crystal & symmetry & case & method & avg. NN distance rNN [Å] & average distance from the Ru site to its 12 nearest neighbors [Å] \\
\hline
MgSc2Ru & P4/mmm & on the lattice of MgSc2Zr & r2SCAN meta-GGA & 2.910 & 2.951 \\